First-principles data

At the r2SCAN meta-GGA level, SrIrB [Cmce] shows a shortest Ir–B distance of 2.06 angstrom and a shortest Sr–B distance of 3.20 angstrom.
According to r²SCAN+rVV10, NH4InBr3 [P-1] has a shortest N–H distance of 1.03 angstrom, a shortest H–Br distance of 2.40 angstrom and a shortest In–Br distance of 2.67 angstrom.
At the r²SCAN+rVV10 level, CsScGeSe3 [P2_1/m] shows a shortest Ge–Se distance of 2.43 angstrom, a shortest Sc–Se distance of 2.66 angstrom and a shortest Cs–Se distance of 3.56 angstrom.
At the r2SCAN meta-GGA level, Zr2Fe5GaB2 [P4/mbm] shows a shortest Fe–B distance of 2.15 angstrom, a shortest Zr–B distance of 2.52 angstrom and a shortest Fe–Ga distance of 2.59 angstrom.